DFT results

- RuMn4Ti5 (P4/mmm, No. 123): DFT (r2SCAN) (remark: metallic, and in good metals electrons carry most of the heat) ratio of bulk to shear moduli (K/G) 1.21, compressional wave velocity 5.18 km/s, transverse speed of sound 3.25 km/s, mean sound speed 3.58 km/s, Θ_D 442 K, amorphous limit of the lattice thermal conductivity 1.1 W/m-K
- Pd2AsO4 (P-1, No. 2): DFT (r2SCAN) (remark: metallic, and in good metals electrons carry most of the heat) ratio of bulk to shear moduli (K/G) 1.53, compressional wave velocity 4.07 km/s, transverse speed of sound 2.41 km/s, mean sound speed 2.67 km/s, Θ_D 337 K, amorphous limit of the lattice thermal conductivity 0.89 W/m-K
- Sr2TaVO6 (I4/m): r2SCAN+U ratio of bulk to shear moduli (K/G) 1.80, compressional wave velocity 6.69 km/s, transverse speed of sound 3.78 km/s, mean sound speed 4.20 km/s, Θ_D 540 K, amorphous limit of the lattice thermal conductivity 1.5 W/m-K
- RuMoNb (P4/nmm, No. 129): DFT (r2SCAN) (remark: metallic, and in good metals electrons carry most of the heat) ratio of bulk to shear moduli (K/G) 2.56, compressional wave velocity 5.99 km/s, transverse speed of sound 3.04 km/s, mean sound speed 3.41 km/s, Θ_D 403 K, amorphous limit of the lattice thermal conductivity 1.1 W/m-K
- ZnPt5Rh4 (P4/mmm, No. 123): DFT (r2SCAN) (remark: metallic, and in good metals electrons carry most of the heat) ratio of bulk to shear moduli (K/G) 2.50, compressional wave velocity 4.79 km/s, transverse speed of sound 2.45 km/s, mean sound speed 2.74 km/s, Θ_D 335 K, amorphous limit of the lattice thermal conductivity 0.91 W/m-K
- Ru5Mn (P-62m, No. 189): DFT (r2SCAN) (remark: metallic, and in good metals electrons carry most of the heat) ratio of bulk to shear moduli (K/G) 1.65, compressional wave velocity 6.54 km/s, transverse speed of sound 3.79 km/s, mean sound speed 4.20 km/s, Θ_D 527 K, amorphous limit of the lattice thermal conductivity 1.4 W/m-K
- ordered MgTe0.5S0.5 (R3m, No. 160): r2SCAN+rVV10 ratio of bulk to shear moduli (K/G) 2.85, compressional wave velocity 4.67 km/s, transverse speed of sound 2.28 km/s, mean sound speed 2.56 km/s, Θ_D 252 K, amorphous limit of the lattice thermal conductivity 0.56 W/m-K
- V3Mn2Ga2 (R-3m): DFT (r2SCAN) (remark: metallic, and in good metals electrons carry most of the heat) ratio of bulk to shear moduli (K/G) 1.40, compressional wave velocity 5.68 km/s, transverse speed of sound 3.43 km/s, mean sound speed 3.80 km/s, Θ_D 474 K, amorphous limit of the lattice thermal conductivity 1.2 W/m-K
- MnNdSi2 (Cmcm, No. 63): DFT (r2SCAN) (remark: metallic, and in good metals electrons carry most of the heat) ratio of bulk to shear moduli (K/G) 1.24, compressional wave velocity 5.55 km/s, transverse speed of sound 3.46 km/s, mean sound speed 3.81 km/s, Θ_D 429 K, amorphous limit of the lattice thermal conductivity 0.99 W/m-K
- Ba2Ni3F10 (C2/m): r2SCAN+U ratio of bulk to shear moduli (K/G) 2.31, compressional wave velocity 4.90 km/s, transverse speed of sound 2.57 km/s, mean sound speed 2.87 km/s, Θ_D 360 K, amorphous limit of the lattice thermal conductivity 0.99 W/m-K
- NiCoNb4 (I422, No. 97): DFT (r2SCAN) (remark: metallic, and in good metals electrons carry most of the heat) ratio of bulk to shear moduli (K/G) 3.29, compressional wave velocity 5.77 km/s, transverse speed of sound 2.68 km/s, mean sound speed 3.02 km/s, Θ_D 361 K, amorphous limit of the lattice thermal conductivity 1.0 W/m-K
- Al3Ni4Ge (R3, No. 146): DFT (r2SCAN) (remark: metallic, and in good metals electrons carry most of the heat) ratio of bulk to shear moduli (K/G) 1.94, compressional wave velocity 6.57 km/s, transverse speed of sound 3.63 km/s, mean sound speed 4.05 km/s, Θ_D 525 K, amorphous limit of the lattice thermal conductivity 1.5 W/m-K
- Sb2F7 (P21/m, No. 11): r2SCAN+rVV10 ratio of bulk to shear moduli (K/G) 2.06, compressional wave velocity 3.04 km/s, transverse speed of sound 1.65 km/s, mean sound speed 1.84 km/s, Θ_D 223 K, amorphous limit of the lattice thermal conductivity 0.59 W/m-K
- Ga4Ti2Hf (I4/mmm, No. 139): DFT (r2SCAN) (remark: metallic, and in good metals electrons carry most of the heat) ratio of bulk to shear moduli (K/G) 1.67, compressional wave velocity 5.32 km/s, transverse speed of sound 3.07 km/s, mean sound speed 3.40 km/s, Θ_D 399 K, amorphous limit of the lattice thermal conductivity 0.99 W/m-K
- ordered CaRh2Sn1.5Ge0.5 (P-4m2, No. 115): DFT (r2SCAN) (remark: metallic, and in good metals electrons carry most of the heat) ratio of bulk to shear moduli (K/G) 4.55, compressional wave velocity 4.35 km/s, transverse speed of sound 1.80 km/s, mean sound speed 2.03 km/s, Θ_D 221 K, amorphous limit of the lattice thermal conductivity 0.59 W/m-K
- BaMnRuO6 (P312): r2SCAN+U ratio of bulk to shear moduli (K/G) 3.09, compressional wave velocity 5.30 km/s, transverse speed of sound 2.52 km/s, mean sound speed 2.83 km/s, Θ_D 348 K, amorphous limit of the lattice thermal conductivity 0.98 W/m-K